Calculated properties

tetragonal Ca-Ti-Ir compound CaTi2Ir2 (No. 139) by r²SCAN -> phonon-limited in-plane resistivity ρ_ab at 300 K 38.54 μΩ-cm, phonon resistivity ρ_ph parallel to c at T = 300 K 31.25 μΩ-cm, electron-phonon coupling constant λ 0.348, electronic mean free path at T = 300 K 5.040 nm
orthorhombic ordered Fe3Al0.5Ga0.5Ge2 (No. 71) by HSE06 -> calculated electronic band gap 0.0 eV
D019 Co3W (No. 194) by PET-OMat-S (machine-learned potential) -> minimum optical phonon frequency ω_min at the Γ point (imaginary modes negative) 109.6 cm-1
tetragonal ordered ZrTiGe0.5Si0.5 (No. 99), +1% (001) biaxial strain by HISS -> minimum optical phonon frequency ω_min at the Γ point (imaginary modes negative) 134.5 cm-1